Calculated properties

r²SCAN+rVV10 predicts that a surface O atom (bonded to Si, and to Sb of the adsorbate; 0.3 Å below the adsorbate-free surface's top heavy atom) beside the adsorbed product of the step O-SbCl2* + Te(SiMe3)2 → O-SbCl(Te(SiMe3))* + SiMe3Cl (earlier: SbCl3 binds at O-H and loses Cl as HCl) on OH-terminated α-cristobalite SiO2(101) bearing 4.9 single Si–OH groups per square nanometer (at a coverage of 0.61/nm²) (remark: the product may have lower forms) has a bond length d(O-Si) of 1.60 Å and an O–Sb bond length to the adsorbate of 1.95 Å.